DFT results

ZrAs2O5 [P-1, #2] by HSE06 hybrid DFT -> calculated band gap Eg 4.5 eV
Mg2GeO4 [Imma, #74] by HSE06 hybrid DFT -> calculated band gap Eg 4.9 eV; vs expt.: Mg2GeO4 (spinel, Fd-3m): optical gap 5.1 eV (film, spectroscopic ellipsometry)